{"formula": "CoIn6Bi2(10-10) slab", "sg": "P-62m", "case": "t_film = 20.7 Å", "xc": "DFT (LDA)", "remark": "doubtful: it includes the strain energy of another functional's geometry", "γ_surf [J m⁻²]": 0.40}
{"formula": "SrPdSi3(100) slab", "sg": "I4mm", "case": "t_film = 6.4 Å", "xc": "PET-OMAD-S (machine-learned potential)", "γ_surf [J m⁻²]": 0.91}
{"formula": "BaZnBiSb(100) slab", "sg": "I4/mmm", "case": "t_film = 11.3 Å", "xc": "DFT-HSE06", "remark": "doubtful: it includes the strain energy of another functional's geometry", "γ_surf [J m⁻²]": 0.55}
{"formula": "La5AuSn2(100) slab", "sg": "Pbam", "case": "t_film = 12.1 Å", "xc": "r²SCAN+SOC", "remark": "doubtful: it includes the strain energy of another functional's geometry", "γ_surf [J m⁻²]": 0.83}
{"formula": "Ag2CdSiTe4(100) slab", "sg": "I-42m", "case": "t_film = 6.3 Å", "xc": "DFT-r2SCAN", "γ_surf [J m⁻²]": 0.22}
{"formula": "Sr8Ag(001) slab", "sg": "I4/mmm", "case": "t_film = 6.6 Å", "xc": "DFT-PBEsol", "γ_surf [J m⁻²]": 0.40}
{"formula": "TiW(010) slab", "sg": "Cmme", "case": "t_film = 4.5 Å", "xc": "PET-OMat-S (machine-learned potential)", "γ_surf [J m⁻²]": 2.29}
{"formula": "BaAuSn(100) slab", "sg": "Imm2", "case": "t_film = 9.9 Å", "xc": "r²SCAN+SOC", "remark": "doubtful: it includes the strain energy of another functional's geometry", "γ_surf [J m⁻²]": 0.71}